Simulation summary

With r²SCAN, we obtain for Cd5Se3Te2 (Imm2) (+0.8% biaxial strain in the (010) plane) (remark: without LO-TO splitting) a top zone-centre optical mode of 187 cm⁻¹. With HSE06, we obtain for Mn₆N (P3̄1m) a calculated Eg of 0.00 eV.